Task: estimate the r2SCAN result for interstitial Ir in amorphous ZrSiO4 (q = +3, ensemble mean over amorphous models, lowest-energy site in each) (remark: this method missed its lab check; a learned potential made the glass).
Answer: d_min(Ir–X), X = any neighbouring atom 1.93 Å